Calculations on In-doped wurtzite Ga0.75Sc0.25N with In on 16.7% of cation sites (zero stress, one Ga28Sc12In8N48 special quasirandom structure (SQS), single-domain) with r2SCAN+rVV10 (remark: not checked against measurements) yield an elastic stiffness coefficient c11 (Voigt notation) of 278 GPa, an elastic stiffness coefficient c12 (Voigt notation) of 136 GPa, an elastic stiffness coefficient c13 (Voigt notation) of 118 GPa, an elastic stiffness coefficient c33 (Voigt notation) of 248 GPa and an elastic stiffness coefficient c44 (Voigt notation) of 72 GPa. Calculations on an interstitial chromium atom next to germanium on a lattice site in c-elemental silicon (charge +1, spin 5/2, about C2v symmetry, nucleus: Si with 4 Si at 2.33 to 2.35 Å, 4.82 Å from the atom with the most spin, mean of 2 alike) with DD-PBE0 on HSE06 geometries (remark: the isotropic part lacks core polarization) yield a Si-29 contact hyperfine constant of -3.90 MHz and a silicon-29 dipolar hyperfine coupling constant (A∥ − A_iso)/2 of -0.37 MHz. With HISS, we obtain for hydrogen interstitial in low-density a-InGaZnO4 with a density of 5.53 g cm⁻³ (N = 168 atoms, sample 6) (remark: a learned potential made the glass; the activation energy is too high, to judge by measurements) a migration energy for long-range transport measured from the global-minimum site, charge state +1 of 1.49 eV. With ωB97M-V//ωB97X-D3(BJ), we obtain for gaseous SiBr2 (name: dibromosilylene) a Si 3p contribution to the orbital occupied by the extra electron at the optimized anion geometry of 83 %, a Br 4p contribution to the orbital occupied by the extra electron at the optimized anion geometry of 14 % and a r_rms of the extra electron's orbital in the relaxed anion of 2.0 Å. With PBEsol on r2SCAN+rVV10 geometries, we obtain for perovskite-type SrTiO3 in which barium replaces 1 of the strontium atoms in 4 formula units ((001) film at -2% biaxial strain, space group Cmm2, pseudocubic axes a ≤ b) (remark: this method missed its lab check; for one orientation of the dopants; its symmetry isn't settled) a high-frequency dielectric constant along a of 6.23, a high-frequency relative permittivity ε∞ in the b direction of 6.22 and an optical permittivity ε∞ along c of 5.53. With r2SCAN+rVV10, we obtain for B-doped wurtzite Al0.67Sc0.33N with B on 16.7% of cation sites (Al24Sc16B8N48 SQS (one configuration), (0001) film strained biaxially by 0%, homogeneous +P to -P or reverse switching through the layered hexagonal structure) a ½ΔP on switching, c-axis component of 102.1 μC cm⁻², a mean anion displacement relative to the cations of 0.922 Å and an anion effective charge Z_eff averaged over its displacement of -3.00 e. With ωB97X-D3(BJ), we obtain for gaseous P(vinyl)2 (name: divinylphosphorus) a Hirshfeld charge on P of 0.10 e, a Hirshfeld charge on each vinyl ligand of -0.05 e, a Hirshfeld spin population on the P atom of 0.58 and a Hirshfeld spin population on each vinyl ligand of 0.21. As measured, NiSi (Pnma) has a work function of 4.82 eV. Calculations on the (201) surface plane of NiSi (nickel monosilicide) (Pnma) (outer planes as cut: Si/Ni/Ni/Si at depths of 0.0/0.1/0.9/1.0 Å, axes: 5.2 × 3.4 × 5.6 Å) with RPBE//rev-vdW-DF2 (remark: not checked against measurements) yield a work function of 4.80 eV. Calculations on the H2O/amorphous SiO2 adsorption system, dried surface with strained, exposed silicon and 1.4 free OH per nm² (adsorbed without dissociation, 0.69/nm²) with RPA+rSE@PBEsol//r2SCAN+rVV10 (remark: the same calculation in CCSD(T)-corrected RPA+rSE missed its lab check; one small patch, and a learned potential made the glass; the surface is metastable, as it has a lower form; at best metastable, as a reacted form is lower in r2SCAN+rVV10) yield an Ead (negative values indicate attraction to the surface) of -1.07 eV. Calculations on the gas-phase dissociation GeMe2Br⁻ → GeMe2⁻ + Br with ωB97M-V//ωB97X-D3(BJ) (remark: not checked against measurements) yield a dissociation energy at 0 K of 4.12 eV. With HSE06 ΔSCF, we obtain for an O atom (bonded to 1 H at 0.98 Å, 1 Ga at 1.93 Å and 1 In at 2.24 Å; bonded to the added H; 6.1 Å into the amorphous In3GaZn2O8 from the interface) at Sn on In's site with added H (charge +2; 4.4 Å into the amorphous In3GaZn2O8 from the interface) in a stack of bilayer of a-HfO2 on top of a-In3GaZn2O8 (remark: atoms' shifts narrowly missed their lab check; one small model of the interface) an O 1s CLS vs. the same atom with the defect absent of 2.67 eV. With rev-vdW-DF2, we obtain for AlClF2 adsorbed on the Al/Ni-terminated NiAl(110) surface a minimum adsorbate–surface Al–Ni distance of 2.33 Å, a nearest-neighbor distance from adsorbate Al to surface Al of 2.87 Å, a minimum adsorbate–surface F–Al distance of 1.92 Å, a d_Al–Cl of the adsorbed species of 2.10 Å and a d_Al–F of the adsorbed species of 1.81 Å. Calculations on the aqueous equilibrium [Ir(NH3)4(H2O)2]³⁺ + NH3 ⇌ [Ir(NH3)5(H2O)]³⁺ + H2O with ωB97M-V/C-PCM//B3LYP-D4 with no outer waters (remark: the same calculation in ωB97M-V/SMD missed its lab check) yield a decadic logarithm of the complexation constant at 25 °C of 12.4. Calculations on the gas-phase dissociative ionization e⁻ + InMe(dmp) → In(dmp)⁺ + CH3 + 2 e⁻ (dmp: 3-dimethylaminopropyl) with PBE0-D3(BJ)//ωB97X-D3(BJ) (remark: not checked against measurements) yield a thermochemical threshold Eth(0 K) of 7.45 eV. With HSE06 ΔSCF on r2SCAN+rVV10 geometries, we obtain for a Br atom (bonded to Al; accepting an H bond from O; one of 3 alike) of intact adsorbed AlBr3 on hydroxylated α-Al2O3(0001), with 15.3 bridging OH per nm² (coverage 0.73 per nm²) (remark: not checked against measurements) a Br 3d5/2 binding energy shift relative to Br bonded to Al in gas-phase AlBr3 of -4.25 eV. With RPBE, we obtain for a pseudomorphic V overlayer on clean TiC(100) (remark: the same calculation in r2SCAN+rVV10 missed its lab check on wetting) a ΔEf (ML 1) per atom vs. unstrained bulk metal, negative for wetting of 0.92 eV, a formation energy per atom of monolayer 2 relative to the unstrained bulk metal of -0.26 eV, a formation energy per atom of monolayer 3 relative to the unstrained bulk metal of -0.23 eV, a difference in surface energy between the 1 ML-covered and clean substrate, film atoms referenced to the bulk metal of 1.57 J/m2 and an adsorption energy per atom of the first monolayer, free-atom reference (positive = exothermic) of 3.92 eV.